Computed values

rev-vdW-DF2 run on dissociation of cyclo[CH(SiH)CHCHCHCH]* into cyclo[CH(Si)CHCHCHCH]* and H* on the Si-terminated (112) surface of tetragonal MoSi₂ (remark: the surface itself rearranges; the barrier may be too low, as DFT didn't follow the whole path) finished: Si-H separation at the saddle point for the dissociating bond = 2.41 angstrom, magnitude of the imaginary vibrational wavenumber at the saddle point, slab kept rigid = 220 cm⁻¹, net QTAIM charge on the adsorbate in the transition state = -1.65 e, ZPE difference between transition state and initial state = -0.04 eV
rev-vdW-DF2 run on the reaction Si2H6* → SiH3SiH2* + H* on Mo(110) precovered with 10.7 F per nm², 1.12 nm² cell (remark: the layer has a lower arrangement that the search missed) finished: Si-H separation at the saddle point for the dissociating bond = 1.71 angstrom, magnitude of the imaginary vibrational wavenumber at the saddle point, slab kept rigid = 66 cm⁻¹, net QTAIM charge on the adsorbate in the transition state = -0.02 e, ZPE difference between transition state and initial state = -0.01 eV
rev-vdW-DF2 run on the reaction SiHCl2* → SiCl2* + H* on Si-terminated CoSi2(111) finished: Si-H separation at the saddle point for the dissociating bond = 2.43 angstrom, magnitude of the imaginary vibrational wavenumber at the saddle point, slab kept rigid = 50 cm⁻¹, net QTAIM charge on the adsorbate in the transition state = -0.46 e, ZPE difference between transition state and initial state = -0.05 eV
rev-vdW-DF2 run on surface reaction Si₂H₆_ads → SiH₃SiH₂_ads + H_ads on CoSi(100), Co/Si termination (remark: the barrier may be too low, as DFT didn't follow the whole path; it probably has a faster way to split) finished: Si-H separation at the saddle point for the dissociating bond = 2.62 angstrom, magnitude of the imaginary vibrational wavenumber at the saddle point, slab kept rigid = 345 cm⁻¹, net QTAIM charge on the adsorbate in the transition state = -0.09 e, ZPE difference between transition state and initial state = -0.06 eV